Relaxed structures from a DFT study of an O vacancy near the interface of amorphous Al2O3 on monolayer MoS2

They can include metastable forms and reference structures, such as a clean host or a free molecule. Learned potentials proposed many of the starting structures, and made any amorphous part.

A periodic cell (Al60H8Mo16O93S32, charge +1, net moment 1 μB), relaxed in r2SCAN+rVV10:
209
Lattice="12.6898 0 0 0 10.9897 0 0 0 19.6064" pbc="T T T"
S 3.612 1.743 1.506
S 6.779 1.744 1.509
S 9.943 1.745 1.522
S 2.005 4.485 1.512
S 5.193 4.488 1.505
S 8.362 4.493 1.509
S 11.534 4.495 1.506
S 0.428 7.243 1.492
S 3.616 7.227 1.496
S 6.779 7.238 1.518
S 9.935 7.248 1.515
S 2.029 9.983 1.522
S 5.204 9.983 1.507
S 8.36 9.984 1.52
S 11.492 9.981 1.544
S 0.398 1.748 1.599
Mo 2.015 6.327 3.049
Mo 2.033 0.833 3.071
Mo 5.19 0.827 3.061
Mo 8.355 0.827 3.07
Mo 11.506 0.814 3.095
Mo 0.421 3.602 3.092
Mo 3.604 3.573 3.06
Mo 6.776 3.577 3.065
Mo 9.948 3.588 3.067
Mo 5.193 6.312 3.064
Mo 8.359 6.318 3.067
Mo 11.535 6.33 3.05
Mo 0.412 9.061 3.059
Mo 3.622 9.053 3.053
Mo 6.78 9.068 3.073
Mo 9.932 9.068 3.09
S 0.43 1.747 4.633
S 3.616 1.743 4.612
S 6.77 1.746 4.623
S 9.936 1.76 4.621
S 2.027 4.509 4.619
S 5.189 4.484 4.62
S 8.361 4.489 4.625
S 11.526 4.528 4.61
S 0.435 7.235 4.611
S 3.604 7.23 4.612
S 6.774 7.232 4.626
S 9.951 7.231 4.624
S 2.018 9.964 4.578
S 5.189 9.985 4.618
S 8.351 9.989 4.64
S 11.533 9.972 4.639
H 2.038 10.682 6.579
H 8.334 6.954 6.732
H 8.856 1.506 6.92
H 3.199 2.29 7.303
O 11.407 3.463 7.294
O 2.245 2.624 7.378
O 2.263 10.912 7.498
O 11.671 6.522 7.748
O 8.534 6.891 7.68
O 10.569 9.135 7.659
O 12.312 0.635 7.81
O 9.339 1.507 7.751
O 4.743 2.046 7.808
O 0.757 8.873 7.9
Al 11.091 1.951 7.997
O 6.715 4.557 8.031
O 3.944 4.823 8.049
Al 12.044 4.804 8.129
O 1.105 5.32 8.051
Al 10.237 7.53 8.127
Al 1.288 1.326 8.248
Al 12.008 9.871 8.209
Al 0.778 7.112 8.287
O 2.751 7.569 8.336
Al 5.317 3.611 8.378
Al 2.315 4.105 8.377
Al 2.515 9.37 8.466
O 4.576 9.901 8.462
Al 7.17 6.085 8.603
O 5.671 7.156 8.594
Al 5.201 0.613 8.694
Al 4.019 6.439 8.739
O 6.863 1.076 9.17
O 0.497 2.725 9.272
Al 8.615 1.418 9.407
Al 5.559 8.739 9.389
O 2.319 1.1 9.701
O 10.669 1.923 9.76
O 10.095 7.231 9.85
O 11.614 4.72 9.876
O 0.25 7.275 10.021
O 12.037 9.934 10.021
O 2.723 3.823 10.081
O 5.324 3.425 10.199
O 9.325 10.971 10.194
O 7.632 6.195 10.328
O 6.901 9.33 10.323
O 2.163 9.648 10.251
O 4.874 0.573 10.517
O 3.785 6.165 10.512
Al 1.737 2.501 10.608
Al 11.841 3.035 10.626
Al 11.506 6.343 10.602
O 8.032 2.556 10.677
Al 11.065 0.236 10.788
Al 6.223 1.934 10.846
Al 3.152 0.137 10.934
O 4.672 8.572 10.912
Al 0.574 8.841 10.874
Al 4.079 4.468 11.081
Al 8.241 10.066 11.171
Al 8.98 7.139 11.305
O 12.458 1.179 11.398
Al 3.461 7.537 11.63
O 0.602 3.29 11.826
Al 6.887 5.603 11.796
Al 5.643 9.924 11.787
O 9.191 8.797 11.928
O 10.621 3.446 12.036
O 10.318 6.188 12.002
O 7.072 0.141 12.083
O 2.579 1.651 12.123
Al 8.882 3.115 12.071
O 1.801 7.905 12.128
O 5.359 4.975 12.328
O 12.072 8.47 12.334
O 12.658 5.673 12.37
O 3.923 10.344 12.425
O 10.561 10.8 12.546
O 2.985 4.333 12.614
O 5.851 2.276 12.65
O 7.739 4.297 12.724
Al 0.704 1.577 12.839
O 7.814 6.767 12.768
Al 1.171 4.442 13.043
Al 11.045 4.917 12.964
Al 0.469 7.245 13.08
Al 10.577 9.099 13.133
O 8.826 1.828 13.246
O 4.036 7.106 13.312
O 6.213 8.997 13.263
Al 7.099 1.244 13.619
Al 3.254 2.668 13.612
O 1.341 0.005 13.677
Al 10.32 1.054 13.731
Al 6.058 3.825 13.691
Al 3.081 10.756 13.843
Al 3.541 5.533 14.046
O 12.012 1.547 14.127
O 1.5 2.854 14.123
Al 8.144 5.668 14.105
O 9.72 4.885 14.231
Al 4.907 8.341 14.226
O 1.71 5.655 14.295
O 12.093 4.298 14.469
O 3.682 1.223 14.643
O 4.333 3.858 14.589
O 9.425 8.469 14.586
O 12.419 7.202 14.681
O 6.905 2.663 14.828
O 6.533 5.321 14.75
Al 7.462 9.165 14.758
O 3.634 9.454 14.941
O 11.61 9.749 14.883
O 6.952 10.929 14.856
Al 0.22 10.918 15.035
O 9.736 0.459 15.249
Al 0.116 2.768 15.378
Al 10.632 4.386 15.618
Al 0.343 5.704 15.649
O 6.047 8.24 15.586
O 3.905 6.007 15.782
O 8.452 6.262 15.976
Al 9.982 7.137 16.012
Al 12.559 8.338 16.049
O 1.118 9.601 16.076
Al 10.051 9.831 16.07
O 0.561 1.235 16.242
O 10.756 2.836 16.326
Al 3.984 1.327 16.385
O 11.164 5.822 16.383
Al 6.74 2.574 16.54
O 0.755 4.094 16.527
Al 4.318 4.39 16.515
Al 6.79 5.767 16.478
Al 2.813 9.495 16.507
O 8.261 9.614 16.457
Al 9.796 1.432 16.716
O 1.13 6.983 16.739
Al 7.078 10.969 16.7
O 10.915 8.378 16.828
O 5.642 1.224 16.857
O 3.379 2.893 16.858
O 6.046 4.133 17.004
O 8.082 1.552 17.143
Al 2.828 6.636 17.093
O 2.955 0.132 17.223
Al 5.519 8.192 17.291
O 3.655 8.211 17.381
O 10.514 0.029 17.507
Al 1.32 0.725 17.731
Al 2.019 3.716 17.682
O 6.113 6.686 17.754
O 6.017 9.832 17.812
O 3.061 5.101 17.914
H 11.273 10.857 18.108
O 0.263 10.646 18.538
O 1.492 2.295 18.593
H 5.622 10.219 18.609
H 0.431 10.212 19.378
H 1.014 2.286 19.465

A periodic cell (Al60H8Mo16O93S32, charge +2), relaxed in r2SCAN+rVV10:
209
Lattice="12.6898 0 0 0 10.9897 0 0 0 19.6064" pbc="T T T"
S 3.576 1.712 1.515
S 6.741 1.712 1.516
S 9.908 1.711 1.524
S 1.972 4.458 1.523
S 5.157 4.457 1.513
S 8.324 4.461 1.513
S 11.501 4.462 1.508
S 0.395 7.212 1.496
S 3.58 7.199 1.505
S 6.741 7.207 1.523
S 9.9 7.216 1.515
S 1.997 9.952 1.526
S 5.163 9.952 1.518
S 8.322 9.952 1.522
S 11.46 9.952 1.54
S 0.365 1.72 1.592
Mo 1.99 0.803 3.077
Mo 5.156 0.796 3.074
Mo 8.32 0.794 3.076
Mo 11.482 0.787 3.097
Mo 3.571 3.543 3.073
Mo 6.741 3.544 3.075
Mo 0.387 3.566 3.099
Mo 9.915 3.556 3.071
Mo 1.984 6.299 3.061
Mo 5.155 6.283 3.075
Mo 8.325 6.287 3.074
Mo 11.5 6.299 3.054
Mo 0.38 9.034 3.062
Mo 3.583 9.024 3.067
Mo 6.744 9.038 3.082
Mo 9.901 9.039 3.092
S 0.394 1.717 4.647
S 3.575 1.71 4.626
S 6.737 1.713 4.638
S 9.905 1.726 4.626
S 1.989 4.478 4.633
S 5.154 4.453 4.636
S 8.327 4.458 4.636
S 11.489 4.496 4.62
S 0.396 7.207 4.62
S 3.568 7.2 4.63
S 6.739 7.202 4.637
S 9.919 7.201 4.629
S 1.977 9.934 4.59
S 11.498 9.944 4.646
S 5.152 9.954 4.635
S 8.319 9.957 4.65
H 1.98 10.668 6.595
H 8.338 6.963 6.742
H 8.851 1.542 6.933
H 3.209 2.292 7.319
O 11.416 3.468 7.279
O 2.249 2.626 7.37
O 2.259 10.916 7.491
O 10.577 9.131 7.638
O 11.671 6.522 7.734
O 8.539 6.894 7.688
O 12.313 0.638 7.798
O 9.348 1.523 7.754
O 4.744 2.051 7.79
O 0.759 8.877 7.883
Al 11.104 1.962 8.009
O 6.712 4.566 8.006
O 3.943 4.827 8.037
O 1.107 5.323 8.037
Al 12.047 4.807 8.133
Al 10.246 7.531 8.138
Al 1.289 1.331 8.25
Al 12.01 9.873 8.209
Al 0.781 7.117 8.286
O 2.754 7.574 8.323
Al 5.319 3.616 8.373
Al 2.315 4.109 8.375
O 4.576 9.907 8.448
Al 2.52 9.375 8.466
Al 7.169 6.086 8.605
O 5.671 7.161 8.583
Al 5.202 0.62 8.691
Al 4.019 6.442 8.736
O 6.864 1.088 9.157
O 0.492 2.729 9.262
Al 8.616 1.425 9.409
Al 5.56 8.745 9.38
O 2.323 1.107 9.693
O 10.673 1.93 9.763
O 11.615 4.726 9.875
O 10.106 7.235 9.855
O 0.253 7.281 10.013
O 12.038 9.937 10.015
O 2.722 3.825 10.076
O 5.325 3.431 10.189
O 2.162 9.655 10.244
O 9.329 10.976 10.189
O 7.631 6.197 10.326
O 6.901 9.339 10.31
O 4.873 0.58 10.507
O 3.783 6.169 10.505
Al 1.734 2.503 10.605
Al 11.839 3.042 10.632
Al 11.516 6.346 10.618
O 8.031 2.563 10.674
Al 11.068 0.239 10.789
Al 6.224 1.939 10.843
Al 3.152 0.143 10.93
O 4.67 8.579 10.899
Al 0.576 8.844 10.873
Al 4.079 4.472 11.076
Al 8.24 10.071 11.162
Al 8.98 7.142 11.304
O 12.466 1.18 11.392
Al 3.461 7.544 11.621
O 0.601 3.296 11.82
Al 6.885 5.611 11.796
Al 5.643 9.931 11.777
O 9.188 8.803 11.922
O 10.621 3.449 12.036
O 10.313 6.191 12.007
O 7.07 0.151 12.069
O 2.577 1.653 12.118
Al 8.88 3.121 12.07
O 1.801 7.913 12.12
O 5.356 4.98 12.322
O 12.072 8.468 12.327
O 12.653 5.681 12.357
O 3.923 10.348 12.417
O 10.567 10.801 12.544
O 5.846 2.283 12.644
O 2.984 4.338 12.607
O 7.736 4.303 12.721
Al 0.707 1.579 12.837
O 7.812 6.774 12.767
Al 1.17 4.449 13.034
Al 11.041 4.92 12.966
Al 0.475 7.247 13.079
Al 10.574 9.098 13.12
O 8.825 1.83 13.241
O 4.037 7.113 13.301
O 6.215 9.005 13.252
Al 7.096 1.25 13.609
Al 3.254 2.674 13.603
O 1.343 0.009 13.681
Al 10.32 1.058 13.725
Al 6.059 3.83 13.684
Al 3.083 10.76 13.835
Al 3.541 5.541 14.033
O 12.014 1.551 14.124
O 1.501 2.862 14.117
Al 8.143 5.672 14.102
O 9.715 4.884 14.231
Al 4.909 8.346 14.212
O 1.705 5.673 14.279
O 12.092 4.308 14.463
O 3.685 1.228 14.635
O 4.332 3.865 14.583
O 9.431 8.48 14.581
O 6.532 5.326 14.749
O 12.413 7.212 14.676
Al 7.465 9.167 14.745
O 6.901 2.666 14.82
O 6.954 10.933 14.845
O 3.634 9.457 14.934
O 11.62 9.754 14.893
Al 0.22 10.934 15.036
O 9.741 0.463 15.244
Al 0.113 2.78 15.368
Al 10.631 4.393 15.617
Al 0.339 5.718 15.643
O 6.052 8.233 15.571
O 3.904 6.012 15.773
O 8.454 6.273 15.971
Al 9.985 7.144 16.004
Al 12.553 8.358 16.035
O 1.115 9.623 16.106
Al 10.05 9.836 16.066
O 0.565 1.252 16.24
O 10.765 2.844 16.325
Al 3.991 1.334 16.372
O 11.165 5.828 16.381
Al 6.744 2.585 16.532
O 0.755 4.106 16.516
Al 4.328 4.394 16.492
Al 6.793 5.781 16.473
Al 2.818 9.501 16.499
O 8.259 9.618 16.452
Al 9.8 1.441 16.706
O 1.132 6.997 16.73
Al 7.084 10.979 16.682
O 3.387 2.9 16.848
O 10.914 8.385 16.83
O 5.646 1.234 16.857
O 6.05 4.144 17.003
O 8.087 1.563 17.137
Al 2.828 6.642 17.08
O 2.969 0.137 17.226
Al 5.522 8.199 17.272
O 3.659 8.218 17.379
O 10.508 0.038 17.511
Al 1.331 0.733 17.716
Al 2.026 3.728 17.654
O 6.125 6.701 17.757
O 6.013 9.845 17.792
O 3.058 5.112 17.915
H 11.268 10.873 18.11
H 5.523 10.285 18.499
O 1.514 2.309 18.588
O 0.258 10.719 18.587
H 0.484 10.14 19.318
H 0.994 2.314 19.424

A periodic cell (Al60H8Mo16O93S32), relaxed in r2SCAN+rVV10:
209
Lattice="12.6898 0 0 0 10.9897 0 0 0 19.6064" pbc="T T T"
S 1.896 4.476 1.439
S 11.418 4.479 1.402
S 0.316 7.236 1.432
S 0.277 1.736 1.512
S 3.515 1.723 1.468
S 6.667 1.723 1.47
S 9.826 1.726 1.458
S 5.082 4.475 1.461
S 8.241 4.483 1.453
S 3.507 7.22 1.454
S 6.668 7.228 1.474
S 9.824 7.238 1.462
S 1.93 9.972 1.49
S 5.091 9.967 1.478
S 8.247 9.972 1.478
S 11.384 9.973 1.485
Mo 1.917 0.833 3.029
Mo 5.085 0.811 3.033
Mo 8.241 0.813 3.038
Mo 11.402 0.814 3.039
Mo 0.279 3.599 3.009
Mo 3.494 3.556 3.019
Mo 6.661 3.555 3.026
Mo 9.861 3.585 3.003
Mo 1.902 6.315 2.996
Mo 5.08 6.301 3.023
Mo 8.251 6.307 3.021
Mo 11.423 6.29 3.004
Mo 3.509 9.04 3.026
Mo 0.299 9.06 3.013
Mo 6.671 9.053 3.04
Mo 9.829 9.064 3.046
S 1.895 9.962 4.538
S 3.503 1.732 4.574
S 6.663 1.732 4.594
S 0.312 1.759 4.581
S 9.829 1.758 4.579
S 1.891 4.491 4.56
S 5.073 4.469 4.583
S 8.261 4.471 4.574
S 11.416 4.504 4.582
S 0.315 7.221 4.558
S 3.483 7.207 4.576
S 6.666 7.213 4.59
S 9.85 7.216 4.575
S 5.079 9.969 4.594
S 8.247 9.976 4.607
S 11.425 9.976 4.594
H 2.084 10.6 6.522
H 8.398 6.957 6.717
H 3.318 2.342 7.242
H 9.371 2.33 7.23
O 2.351 2.633 7.302
O 11.429 3.577 7.381
O 2.388 10.878 7.404
O 10.607 9.165 7.633
O 11.746 6.613 7.707
O 8.573 6.884 7.668
O 4.809 2.023 7.796
O 12.435 0.659 7.873
O 0.819 8.915 7.884
O 9.636 1.795 7.986
O 6.707 4.526 8.009
O 3.905 4.758 8.144
O 1.154 5.358 8.116
Al 10.291 7.562 8.127
Al 1.468 1.29 8.154
Al 12.086 4.934 8.153
Al 12.048 9.901 8.204
Al 11.5 2.15 8.343
Al 0.851 7.164 8.315
Al 5.307 3.593 8.414
O 2.801 7.575 8.351
Al 2.232 4.009 8.484
Al 2.592 9.382 8.464
O 4.616 9.899 8.458
Al 7.187 6.055 8.564
O 5.674 7.11 8.591
Al 5.239 0.612 8.725
Al 4.01 6.386 8.787
O 0.601 2.742 9.085
O 6.901 1.136 9.198
Al 8.614 1.523 9.41
Al 5.583 8.71 9.365
O 2.44 1.101 9.634
O 10.154 7.206 9.828
O 11.658 4.88 9.915
O 0.315 7.349 10.033
O 12.04 9.925 9.996
O 11.027 2.056 10.134
O 9.438 0.161 10.163
O 5.32 3.4 10.23
O 2.643 3.718 10.188
O 6.93 9.394 10.217
O 2.222 9.663 10.23
O 7.68 6.141 10.274
O 4.927 0.554 10.541
Al 1.584 2.328 10.626
O 3.777 6.118 10.556
O 8.1 2.677 10.69
Al 11.581 6.484 10.737
Al 11.302 0.33 10.833
Al 6.274 1.942 10.896
Al 11.708 3.469 10.941
O 4.731 8.53 10.896
Al 0.63 8.925 10.88
Al 3.173 0.158 10.95
Al 8.289 10.17 11.016
Al 4.031 4.398 11.128
Al 8.99 7.176 11.233
O 0.309 0.852 11.379
Al 3.497 7.529 11.646
Al 6.9 5.602 11.747
O 9.234 8.869 11.679
Al 5.668 9.963 11.738
O 0.517 3.22 11.874
O 7.122 0.197 12.012
Al 8.92 3.168 12.135
O 10.336 6.357 12.092
O 2.657 1.627 12.163
O 1.849 7.963 12.156
O 10.562 3.766 12.285
O 12.687 5.721 12.349
O 12.088 8.478 12.304
O 5.426 4.943 12.359
O 3.938 10.312 12.399
O 10.689 10.856 12.49
O 7.754 6.863 12.649
O 5.987 2.337 12.674
O 2.997 4.288 12.673
O 7.866 4.404 12.818
Al 0.833 1.467 12.933
Al 10.501 9.132 12.969
Al 0.51 7.278 13.07
O 8.889 1.824 13.231
Al 1.084 4.369 13.167
O 6.2 9.066 13.216
Al 11.062 5.246 13.323
O 4.076 7.069 13.308
Al 7.159 1.276 13.631
Al 3.294 2.669 13.649
Al 10.345 1.006 13.757
Al 6.16 3.875 13.781
Al 3.162 10.748 13.847
O 1.421 10.924 13.793
Al 8.221 5.817 13.979
O 12.03 1.51 14.072
Al 3.562 5.503 14.07
O 1.537 2.766 14.17
Al 4.943 8.331 14.189
O 9.229 8.924 14.269
O 12.248 4.309 14.411
O 1.776 5.567 14.359
O 3.804 1.209 14.629
O 4.451 3.866 14.608
O 9.848 5.76 14.595
O 12.431 7.039 14.639
Al 7.463 9.259 14.661
O 6.948 0.001 14.851
O 7 2.685 14.866
O 6.82 5.412 14.938
O 3.655 9.41 14.912
O 11.635 9.626 14.902
Al 0.247 10.782 15.091
O 9.816 0.434 15.277
Al 12.651 2.694 15.375
O 6.083 8.255 15.524
Al 0.376 5.57 15.652
O 3.949 5.971 15.787
Al 9.96 9.606 15.922
Al 12.462 8.211 15.972
O 1.091 9.456 16.118
O 0.569 1.135 16.221
Al 10.109 6.358 16.334
Al 4.075 1.278 16.378
O 8.215 9.564 16.43
Al 4.412 4.382 16.541
Al 2.807 9.411 16.459
Al 6.865 2.533 16.582
O 11.073 2.664 16.578
O 0.751 3.903 16.648
O 10.755 8.019 16.577
O 1.165 6.88 16.711
Al 7.12 10.931 16.708
Al 9.942 1.296 16.791
O 3.475 2.852 16.837
O 11.544 5.468 16.768
Al 6.986 5.621 16.769
O 5.724 1.202 16.9
O 8.655 5.822 17.03
O 6.096 4.04 17.087
Al 2.856 6.579 17.078
O 2.999 0.062 17.151
O 8.192 1.483 17.172
Al 5.531 8.14 17.205
O 3.661 8.168 17.356
O 10.516 10.747 17.487
Al 1.362 0.626 17.678
Al 2.133 3.605 17.713
Al 11.699 3.97 17.691
O 5.984 6.619 17.751
O 6.008 9.78 17.783
O 3.106 5.041 17.917
H 11.277 10.591 18.076
H 5.506 10.194 18.496
O 1.668 2.141 18.605
O 0.317 10.587 18.559
H 1.018 2.213 19.347
H 0.591 10.054 19.308

A periodic cell (Al60H8Mo16O93S32), relaxed in r2SCAN+rVV10:
209
Lattice="12.6898 0 0 0 10.9897 0 0 0 19.6064" pbc="T T T"
S 3.591 1.667 1.516
S 6.756 1.666 1.515
S 9.926 1.665 1.52
S 1.989 4.406 1.541
S 5.167 4.408 1.516
S 8.339 4.412 1.511
S 11.522 4.41 1.509
S 3.595 7.15 1.508
S 0.416 7.157 1.492
S 6.755 7.157 1.52
S 9.918 7.168 1.509
S 2.018 9.899 1.522
S 5.177 9.904 1.516
S 8.339 9.906 1.517
S 11.484 9.907 1.526
S 0.388 1.681 1.584
Mo 5.173 0.748 3.074
Mo 8.338 0.748 3.074
Mo 11.503 0.742 3.09
Mo 2.005 0.752 3.073
Mo 0.406 3.515 3.11
Mo 3.585 3.494 3.083
Mo 6.756 3.496 3.076
Mo 9.93 3.506 3.07
Mo 2.002 6.248 3.065
Mo 5.171 6.235 3.077
Mo 8.343 6.24 3.07
Mo 11.516 6.25 3.052
Mo 0.398 8.985 3.054
Mo 3.6 8.975 3.071
Mo 6.762 8.991 3.078
Mo 9.921 8.993 3.084
S 0.411 1.663 4.648
S 3.59 1.656 4.627
S 6.755 1.665 4.636
S 9.921 1.675 4.628
S 2.005 4.432 4.646
S 5.172 4.405 4.64
S 8.344 4.411 4.635
S 11.502 4.448 4.621
S 0.41 7.162 4.617
S 3.586 7.151 4.634
S 6.759 7.155 4.634
S 9.934 7.157 4.623
S 1.989 9.883 4.584
S 5.173 9.906 4.634
S 8.34 9.91 4.644
S 11.517 9.897 4.637
H 1.983 10.623 6.573
H 8.354 6.974 6.763
H 9.118 2.089 7.101
H 3.233 2.329 7.297
O 2.261 2.632 7.344
O 11.392 3.527 7.33
O 2.308 10.899 7.444
O 11.667 6.594 7.687
O 8.533 6.891 7.711
O 10.562 9.155 7.654
O 12.371 0.644 7.834
O 4.733 2.033 7.766
O 9.497 1.675 7.883
O 0.77 8.902 7.856
O 6.655 4.552 8
O 3.86 4.781 8.107
Al 12.016 4.907 8.116
O 1.086 5.347 8.059
Al 1.369 1.304 8.213
Al 11.308 2.055 8.205
Al 10.244 7.559 8.185
Al 12.012 9.878 8.218
Al 0.79 7.15 8.296
O 2.745 7.572 8.311
Al 5.258 3.602 8.393
O 4.565 9.885 8.429
Al 2.2 4.047 8.473
Al 2.542 9.375 8.465
Al 7.138 6.069 8.6
O 5.629 7.126 8.582
Al 5.173 0.606 8.684
Al 3.968 6.408 8.765
O 6.843 1.079 9.118
O 0.51 2.761 9.185
Al 8.56 1.414 9.389
Al 5.545 8.72 9.368
O 2.381 1.105 9.658
O 11.587 4.852 9.855
O 10.123 7.232 9.893
O 10.911 1.947 9.968
O 0.263 7.321 10.004
O 12.038 9.908 10.006
O 9.387 0.056 10.155
O 5.263 3.388 10.189
O 2.626 3.755 10.164
O 6.914 9.344 10.229
O 2.188 9.652 10.234
O 7.622 6.187 10.303
O 4.878 0.541 10.499
O 3.714 6.159 10.526
Al 1.61 2.37 10.649
O 8.036 2.585 10.63
Al 11.779 3.318 10.707
Al 11.252 0.3 10.816
Al 6.217 1.928 10.848
Al 11.551 6.425 10.76
O 4.677 8.562 10.894
Al 0.603 8.86 10.907
Al 3.146 0.148 10.952
Al 4 4.447 11.108
Al 8.257 10.108 11.067
Al 8.951 7.156 11.308
O 0.206 0.913 11.393
Al 3.443 7.555 11.642
Al 5.653 9.946 11.745
O 0.502 3.25 11.842
Al 6.855 5.616 11.775
O 9.189 8.845 11.831
O 7.081 0.173 11.988
O 2.634 1.673 12.148
Al 8.856 3.132 12.062
O 10.565 3.565 12.052
O 10.255 6.251 12.107
O 1.785 7.945 12.145
O 5.34 4.963 12.282
O 12.586 5.716 12.256
O 12.075 8.432 12.32
O 3.932 10.35 12.427
O 10.666 10.851 12.499
O 5.897 2.281 12.616
O 7.731 4.328 12.689
O 2.895 4.39 12.65
O 7.748 6.81 12.729
Al 0.776 1.551 12.926
Al 10.567 9.13 13.012
Al 1.017 4.445 13.105
Al 10.956 4.971 13.125
Al 0.484 7.181 13.143
O 8.839 1.808 13.194
O 6.231 9.027 13.187
O 4.037 7.136 13.326
Al 7.108 1.232 13.601
Al 3.226 2.722 13.62
Al 10.338 1.066 13.716
Al 6.111 3.822 13.672
O 1.432 0.044 13.81
Al 3.168 10.837 13.876
Al 3.403 5.607 14.031
O 12.019 1.566 14.092
O 1.499 2.869 14.143
Al 8.131 5.752 14.098
O 1.583 5.902 14.146
Al 4.933 8.411 14.17
O 12.208 4.367 14.315
O 9.661 4.864 14.352
O 4.378 3.893 14.489
O 9.483 8.689 14.451
O 3.759 1.309 14.666
O 12.096 7.158 14.675
O 6.893 2.61 14.806
O 6.589 5.252 14.822
Al 7.53 9.13 14.752
O 6.983 10.901 14.805
O 3.677 9.508 14.942
O 11.734 9.771 14.926
Al 0.275 10.973 15.117
O 9.791 0.455 15.225
Al 12.589 2.858 15.404
O 6.047 8.257 15.505
Al 0.052 5.646 15.693
O 8.469 6.649 15.699
O 3.686 5.871 15.833
Al 10.172 7.123 15.751
Al 12.558 8.393 15.998
Al 10.059 9.815 16.025
Al 9.807 4.371 16.146
O 10.819 2.854 16.242
Al 4.532 4.362 16.249
O 1.161 9.651 16.236
O 0.521 1.317 16.272
Al 4.088 1.449 16.414
O 11.018 5.673 16.421
O 8.278 9.616 16.439
O 0.717 4.13 16.487
Al 2.9 9.541 16.521
Al 6.987 2.658 16.555
Al 7.183 5.542 16.594
O 0.988 7.017 16.619
Al 9.871 1.431 16.686
Al 7.094 10.972 16.651
O 3.447 3.056 16.843
O 10.914 8.36 16.77
O 5.746 1.288 16.87
O 6.052 4.077 17.054
Al 2.66 6.627 17.12
O 3.028 0.218 17.214
O 8.171 1.445 17.155
Al 5.584 8.075 17.19
O 3.66 8.154 17.329
O 10.588 0.024 17.485
Al 2.025 3.843 17.617
Al 1.373 0.794 17.695
O 6.319 6.631 17.663
O 5.98 9.776 17.709
H 11.348 10.89 18.082
O 2.64 5.316 18.232
H 5.48 10.208 18.412
O 1.576 2.375 18.555
O 0.363 10.853 18.732
H 0.535 9.944 18.979
H 1.065 2.397 19.385
